a (1 3 2̄)-oriented CuGa₂Hf₁₀Sb₅ surface (Cm, No. 8) was studied in r2SCAN+rVV10, where its specific surface energy equals 1.78 J m⁻².